DFT results

Cd₂PbZr₄ in Cmmm, no. 65 by DFT-r2SCAN → calculated Eg 0.0 eV
Ca(O2)2 in I41/amd by DFT-r2SCAN → E_f -1.2 eV atom⁻¹
Li₂MgO₄Si in Pmn2₁, no. 31 by DD-r2SCANH → energy by which the lowest direct gap exceeds the band gap with the DD-r2SCANH functional 0.07 eV
Ba₄Fe₃O₁₂Ti in Im-3, no. 204 by DFT-r2SCAN → maximum on-site magnetic moment 3.05 μ_B, saturation magnetisation μ_0M_s 0.56 T, E(lowest non-FM order) − E(FM) 10.4 meV per magnetic atom
hollandite-type KO₈Ru₄ by PBEsol+DMFT at 600 K → relative DMFT spectral weight of the magnetic ions at the poorer gap edge (taken as 0 for no gap or a gap set by a wide band) 0.0 %
AgMgO₈S₂ in C2/m, no. 12 by DFT-r2SCAN → net magnetization 0.0 μ_B/atom
F₆PrTm in Fm-3m, no. 225 by DFT-PBE (remark: 4f moments left out) → net magnetization 0.0 μ_B/atom
GeO2 in I-4m2 by a calculation of effective masses (r2SCAN on HSE06's structure, without spin-orbit coupling) → lightest principal electron mass 0.52 m0, electron effective mass in the heaviest direction 0.53 m0, electron density-of-states effective mass 0.52 m0, vertical energy gap from the conduction band edge to the next band up 3.29 eV, minimum energy separation to the next conduction band for states near the CBM 3.00 eV, avg. mh* 20.18 m0
OsO2 in Pmn21 by DFT-r2SCAN → ρ_calc 11.75 g/cm3, cohesive energy Ec 5.56 eV atom⁻¹, density of states at the Fermi energy 0.248 per eV per atom [lab value: OsO2 (P42/mnm): cohesive energy = 5.47 eV per atom (heats of formation); OsO2 (rutile, P42/mnm): density = 11.44 g/cm³ (X-ray density)]
Lu₂PbSe₄ in I-4m2, no. 119 by r2SCAN+rVV10 → net magnetization 0.0 μ_B/atom
BMnO₃ in C2/c, no. 15 by r2SCAN+U → maximum on-site magnetic moment 3.41 μ_B, saturation magnetisation μ_0M_s 1.02 T, E(lowest non-FM order) − E(FM) 7.6 meV per magnetic atom
DyMg₈ in P-3m1, no. 164 by DFT-PBE (remark: 4f levels left out) → calculated Eg 0.0 eV
Cl₃CsV in Pm-3m, no. 221 by constrained RPA (on PBEsol's bands without spin) → on-site Coulomb repulsion U in the frontier d bands from constrained RPA 4.3 eV, cRPA Hund's coupling J for the frontier d bands 0.42 eV, U/W (cRPA, frontier d bands) 1.44, ratio of the intersite electron-transfer energy cost to the hopping-induced orbital broadening 2.38
Co₄Ga₂WZr in P4/mmm, no. 123 by DFT-r2SCAN → maximum on-site magnetic moment 1.17 μ_B, saturation magnetisation μ_0M_s 0.44 T, absolute value of the spin polarization at EF 100 %, E(lowest non-FM order) − E(FM) 111 meV per magnetic atom
CaCo₃Ni₂ in P6/mmm, no. 191 by DFT-r2SCAN → ρ_calc 6.71 g/cm3, E_hull (compound itself excluded from the hull) 100 meV/atom, cohesive energy Ec 4.22 eV atom⁻¹, density of states at the Fermi energy 0.73 per eV per atom
Hf₂O₇Y₂ in Amm2, no. 38 by DD-r2SCANH with spin-orbit coupling → calculated Eg 5.4 eV